Calculated properties

With WC, we obtain for rhombohedral Sc₄Si₃GeO₁₄ (R3̄m, rhombohedral) (remark: doubtful: it includes the strain energy of another functional's geometry) a mixing energy relative to Sc₂Si₂O₇ and Sc₂Ge₂O₇ in the Fd3̄m structure of 1.801 meV atom⁻¹.

Calculations on Sc2SiGeO7 (Imma) with DFT-PBEsol (remark: doubtful: the cell and its end members may not have kept one structure) yield a mixing energy relative to Sc₂Si₂O₇ and Sc₂Ge₂O₇ in the Fd3̄m structure of 2.379 meV atom⁻¹.

With OFR2, we obtain for rhombohedral Sc₄SiGe₃O₁₄ (R3̄m, rhombohedral) (remark: doubtful: it includes the strain energy of another functional's geometry) a mixing energy relative to Sc₂Si₂O₇ and Sc₂Ge₂O₇ in the Fd3̄m structure of 1.889 meV atom⁻¹.